Computed values

Q: What does r2SCAN+U+rVV10 give for Y$_{6}$CoI$_{10}$ (P$\bar{1}$, #2)?
A: The net magnetic moment is 0.00 μB/atom.